{"formula": "VHfO4", "case": "slab model of the (010) surface, ~13 Å slab cut parallel to {110} of the tetragonal parent structure, with S occupying the outermost O sites", "xc": "DFT-PBEsol", "work function Φ [eV]": 5.4}
{"formula": "Sn2S3Se", "sg": "Cm", "case": "sheet, 2 layers", "xc": "LDA (VWN)", "calculated energy gap [eV]": 0.9}
{"formula": "Heusler MnCo2Si", "sg": "Fm-3m", "case": "(110) surface, 3.9 Å film", "xc": "DFT-PBEsol", "magnetic moment [μ_B/atom]": 1.1}
{"formula": "CdHfO3", "sg": "C2/m", "xc": "SevenNet-0 (machine-learned potential)", "average volume per atom [Å3/atom]": 14}
{"formula": "Ti5HfN6", "sg": "P2/m, No. 10", "xc": "DFT (r2SCAN)", "density of states within about 0.4 eV of the Fermi energy [states/eV per atom]": 0.403}
{"formula": "TiHfSr2O6(100) surface", "sg": "I4/m, No. 87", "case": "d_slab = 5.7 Å", "xc": "DFT-PBE", "average nearest-neighbour interatomic distance [Å]": 2.027, "extent of the slab's atomic coordinates along the surface normal [Å]": 4.782, "minimum nearest-neighbour distance [Å]": 1.772}
{"formula": "Al2Ga3P5", "sg": "Cm, No. 8", "case": "neutral Ga vacancy (site 1 of 3), supercell of 30 atoms", "xc": "DFT-PBE", "calculated width of the largest electronic gap close to E_F [eV]": 1.137, "calculated HOMO-LUMO gap [eV]": 0.000}
{"formula": "tetragonal WSi2", "sg": "I4/mmm, No. 139", "case": "neutral Si on the W site, supercell of 27 atoms, under silicon-rich conditions", "xc": "MACE-MPA-0 (machine-learned potential)", "formation energy E_f [eV]": 3.1}